Calculated properties

crystal; space group; case; theory; remark; result
delta-TiH₂(110) surface; Fm3̄m; film thickness 13.9 Å; MACE-MPA-0 (machine-learned potential); -; surface energy 1.76 J/m2
ordered Al₀.₅In₀.₅P; P4̄m2; -; WC; doubtful: it includes the strain energy of another functional's geometry; energy of mixing from AlP and InP in the F-43m structure 9.988 meV/atom